DFT results

DFT-r2SCAN gives Cu2ZnSiSSe3 in Cm a mean distance d_avg of the 4 nearest atoms from the Zn site of 2.450 angstrom. DFT-r2SCAN gives Cs2CaZn2Te4 in C2/m a mean distance d_avg of the 4 nearest atoms from the Zn site of 2.717 angstrom. r2SCAN+D3(BJ) predicts that C2ZnN2Se2 in P2_1/c has a mean distance d_avg of the 4 nearest atoms from the Zn site of 2.284 angstrom. DFT-HSE06 predicts that BeZnHgSe3 in Cm has a mean distance d_avg of the 4 nearest atoms from the Zn site of 2.463 angstrom.